Crystal; Space group; Functional; Theoretical energy gap of the non-polar reference [eV]
monoclinic NH4VO(PO4)·H2O; P21, monoclinic; r2SCAN+U+rVV10; 1.76